Within r2SCAN meta-GGA, an In atom (bonded to 4 O; to 5 O without the defect; 2.54 Å from the defect) at an O vacancy (charge +2; the missing O was bonded to 3 In; nearest metals In at 2.4 Å, In at 2.5 Å, In at 3.0 Å, Zn at 3.1 Å and In at 3.2 Å) in amorphous mixed oxide of indium, gallium and zinc in the atomic proportions 3:1:1 (remark: such values missed their lab check, which had only other elements; a learned potential made the glass) is found to have a ¹¹⁵In quadrupolar coupling constant C_Q of 200 MHz and a η_Q of 0.43.
An In atom (bonded to 6 O at 2.15 to 2.25 Å) in amorphous mixed oxide of indium, gallium and zinc in the atomic proportions 4:1:1 (defect-free, quenched sample 7) was studied in r2SCAN meta-GGA (remark: such values missed their lab check, which had only other elements; a learned potential made the glass), where its ¹¹⁵In quadrupolar coupling constant C_Q equals 168 MHz and its η_Q equals 0.84.
An In atom (bonded to 6 O; 2.61 Å from the defect) at interstitial H (charge +1; as a hydroxyl; nearest metals Ga at 2.4 Å, Ga at 2.5 Å, In at 2.6 Å, In at 2.6 Å and In at 2.7 Å) in non-crystalline In-Ga oxide of metal composition In:Ga = 1:1 was studied in r2SCAN meta-GGA (remark: such values missed their lab check, which had only other elements; a learned potential made the glass; the sign means little, as η is near 1), where its ¹¹⁵In quadrupolar coupling constant C_Q equals -254 MHz and its η_Q equals 0.95.
Within r2SCAN meta-GGA, an In atom (bonded to 5 O at 2.10 to 2.22 Å) in amorphous In2O3 (defect-free, quenched sample 6) (remark: such values missed their lab check, which had only other elements; a learned potential made the glass) is found to have a ¹¹⁵In quadrupolar coupling constant C_Q of 286 MHz and a η_Q of 0.26.
Within LAK on r2SCAN geometries, an In atom (bonded to 5 O and 1 H; to 5 O without the defect; 1.91 Å from the defect) at interstitial H (charge -1; as H on metal; nearest metals Zn at 1.7 Å, In at 1.9 Å, In at 2.2 Å, In at 2.8 Å and In at 3.2 Å) in amorphous mixed oxide of indium, gallium and zinc in the atomic proportions 3:1:2 (remark: such values missed their lab check, which had only other elements; a learned potential made the glass; usually not the lowest form at this charge) is found to have a ¹¹⁵In quadrupolar coupling constant C_Q of -295 MHz.
Within r2SCAN meta-GGA, an In atom (bonded to 5 O; 3.79 Å from the defect) at an O vacancy (charge 0; the missing O was bonded to 2 In and 2 Zn; nearest metals In at 1.5 Å, Zn at 1.9 Å, Zn at 2.4 Å, In at 2.5 Å and Zn at 2.9 Å) in amorphous In-Zn oxide (In:Zn = 1:2) (remark: such values missed their lab check, which had only other elements; a learned potential made the glass; includes a lasting rearrangement of the glass) is found to have a ¹¹⁵In quadrupolar coupling constant C_Q of -220 MHz and a η_Q of 0.80.
An In atom (bonded to 6 O; to 5 O without the defect; 3.34 Å from the defect) at interstitial H (charge -1; as H on metal; nearest metals Ga at 1.6 Å, Zn at 1.9 Å, Zn at 3.1 Å, In at 3.2 Å and In at 3.3 Å) in amorphous mixed oxide of indium, gallium and zinc in the atomic proportions 2:1:3 was studied in r2SCAN meta-GGA (remark: such values missed their lab check, which had only other elements; a learned potential made the glass; usually not the lowest form at this charge; includes a lasting rearrangement of the glass), where its ¹¹⁵In quadrupolar coupling constant C_Q equals 296 MHz and its η_Q equals 0.67.
Within r2SCAN meta-GGA, an In atom (bonded to 5 O; to 6 O without the defect; 2.09 Å from the defect) at an O vacancy (charge 0; the missing O was bonded to 2 In and 2 Ga; nearest metals In at 1.8 Å, Ga at 1.8 Å, In at 2.1 Å, Ga at 2.3 Å and Ga at 3.7 Å) in non-crystalline In-Ga oxide of metal composition In:Ga = 2:1 (remark: such values missed their lab check, which had only other elements; a learned potential made the glass; the sign means little, as η is near 1) is found to have a ¹¹⁵In quadrupolar coupling constant C_Q of 255 MHz and a η_Q of 0.94.